r2SCAN run on Bi₂Fe(110) surface (I4/mcm, no. 140) finished: workfunction = 4.18 eV
r²SCAN+rVV10 run on Hg₂PdK₂(131) surface (Cmce, no. 64) finished: workfunction = 2.53 eV
r2SCAN run on Al₂Ac(112̄2) surface (P6/mmm, no. 191) finished: workfunction = 3.50 eV
PBEsol run on Ni₄ScSi(221) surface (Cmmm, no. 65), non-spin-polarized finished: workfunction = 4.27 eV
r2SCAN run on GaBe₃Ti₂(213̄0) surface (P6₃/mmc, no. 194) finished: workfunction = 4.24 eV
r2SCAN run on HoNiGe3 (Cmmm), (111) surface, no spin finished: workfunction = 4.04 eV
r2SCAN run on GaCo₃Sc₂(011̄5) surface (R3̄m, no. 166) finished: workfunction = 3.84 eV
r2SCAN run on RuZnN₂(102) surface (I4̄2d, no. 122) finished: workfunction = 4.98 eV
r²SCAN+rVV10 run on La₅Ge₃(101̄2) surface (P6₃/mcm, no. 193) finished: workfunction = 3.01 eV
r2SCAN run on Sc2GaTe (P21/m), (100) surface finished: workfunction = 3.22 eV
r2SCAN run on NbHf₅C₆(101̄) surface (C2/m, no. 12) finished: workfunction = 3.76 eV
r2SCAN run on Al₃Co₅(110) surface (Cmmm, no. 65) finished: workfunction = 4.51 eV